| Crystal | System | Theory | Remark | Result |
|---|---|---|---|---|
| vitreous AlN | reaction Al-N + HF → Al-F + H-N of one molecule with one Al-N bond, at one 2.04 Å bond picked for a low transition state, with the attacked Al bonded to 4 N, and the leaving N to 4 Al at angles of 87°, 114° and 116° to the bond, in the product | r2SCAN+rVV10 | a learned potential made the glass; the molecule falls apart with no barrier | net Bader charge of the aluminum atom under attack 2.42 e; net atomic charge of the leaving N from Bader analysis -2.00 e; QTAIM charge of the molecule's F atom -0.91 e; atoms-in-molecules (AIM) net charge of the transferred hydrogen 0.35 e |
| amorphous Al2O3 | reaction Al-O + H2S → Al-SH + H-O of one molecule with one Al-O bond, at one 1.75 Å bond picked as typical, with the attacked Al bonded to 4 O, and the leaving O to 3 Al at angles of 123° and 132° to the bond, at the transition state | r2SCAN+rVV10 | a learned potential made the glass; other bonds change too; the attacked bond doesn't fully break | net Bader charge of the aluminum atom under attack 2.48 e; net atomic charge of the leaving O from Bader analysis -1.55 e; QTAIM charge of the molecule's S atom -0.69 e; atoms-in-molecules (AIM) net charge of the transferred hydrogen 0.58 e |